compound & space group & system & method & cell volume per atom [Å³ per atom] \\
\hline
Al2YSc3O9 & P3m1 & - & r2SCAN meta-GGA & 10.7 \\
C$_2$HfTi & R3m & - & rev-vdW-DF2 & 14.5 \\
AlCNbTi & P-3m1 & uniaxial [0001] strain of +1.2% & PET-OMAD-S (machine-learned potential) & 14.1 \\
lead iron tantalate & P4/mmm & +1% isotropic strain within the (100) plane & MACE-MPA-0 (machine-learned potential) & 13.5 \\